DFT results

1. H-passivated Si(111), reaction SiH3CH3(g) + H* → SiH2CH3* + H2(g) (exchange with a surface group; the two bonds swap partners) at a surface Si atom, lateral cell area of 1.15 nm²: r2SCAN+rVV10 zero-point vibrational contribution to the activation energy out of the adsorbed precursor state -0.06 eV, zero-point correction to E$_{TS}$, with the separated reactants as the zero of energy -0.04 eV, ΔE$_{ZPE}$ of adsorption, prior to reaction 0.02 eV, zero-point energy correction to the reaction energy from the separated reactants to the separated products -0.11 eV
2. SiO$_2$(101) (α-cristobalite, 4.9 single silanols/nm²), reaction Al-O-H* + GaMe3 → Al-O-GaMe2* + CH4 (next cycle's ligand exchange; following O-H* + AlMe3 → O-AlMe2* + CH4 and then O-AlMe2* + H2O → O-AlMe(OH)* + CH4 and then O-AlMe(OH)* + H2O → O-Al(OH)2* + CH4; the grafted Al is bonded to one O and one OH of the surface), lateral cell size 1.63 nm²: r2SCAN+rVV10 (remark: the reference surface relaxed to a lower form; the starting fragment isn't quite the equation's) ZPVE correction to ΔE‡ referenced to the adsorbed reactants -0.12 eV, ΔZPE‡ relative to the separated reactants -0.05 eV, ΔE$_{ZPE}$ for reactant adsorption before reaction 0.07 eV, zero-point energy correction to the reaction energy (separated reactants to separated products) 0.01 eV
3. clean Ge(111)-(2×2) with adatoms, reaction Ge2H6(g) → Ge2H5* + H* (dissociative adsorption; Ge2H5 goes to the Ge adatom and H to the Ge rest atom) at an adatom and the nearest rest atom (bare Ge and bare Ge), lateral cell area of 1.66 nm²: r2SCAN+rVV10 zero-point vibrational contribution to the activation energy out of the adsorbed precursor state -0.11 eV, zero-point correction to E$_{TS}$, with the separated reactants as the zero of energy -0.11 eV, ΔE$_{ZPE}$ of adsorption, prior to reaction 0.01 eV, difference in zero-point energy between the product and the separated reactants (product minus reactants) 0.02 eV